Computed values

| formula | symmetry | case | functional | remark | result |
|---|---|---|---|---|---|
| CrI6Na3 | P-31c, #163 | - | r2SCAN | - | theoretical band gap 1.61 eV |
| Pu2O2Te | P-3m1 | - | PBEsol | - | volume 19.0 Å³ per atom |
| Ag2F14Hf2Zn | C2/m, #12 | - | B1WC | - | theoretical band gap 1.12 eV |
| Al3Pt2 | P63/mmc, #194 | - | r2SCAN | - | theoretical band gap 0.00 eV |
| CoGePtSi3 | R3m, #160 | - | r²SCAN-L | - | volume 14.9 Å³ per atom |
| Co5Fe7NiPt | P4mm, #99 | - | revTPSS | - | theoretical band gap 0.00 eV |
| perovskite KNiF3 | Pm-3m | +0.75% biaxial strain in the (001) plane | r2SCAN | doubtful | mean electron mass 2.38 electron masses |
| Sc2LiGa2 | P4/mbm | - | optB88-vdW | doubtful: it includes the strain energy of another functional's geometry | energy of formation -0.47 eV per atom |
| PbTa6C3Ge4 | R3m | - | PET-MAD-S 1.6 (machine-learned potential) | - | lowest optical phonon at the zone centre (negative if imaginary) -50.99 cm⁻¹ |
| Ba4O9Ta2 | P63/m, #176 | under an applied pressure of 8 GPa | r2SCAN | - | hole mass (harmonic mean over directions) 2.269 m_e |
| Co2Ta | Fd-3m, #227 | - | LDA | - | net moment 0.04 μB per atom |
| CoPd7 | Fm-3m | - | HSE06 | - | volume 14.8 Å³ per atom |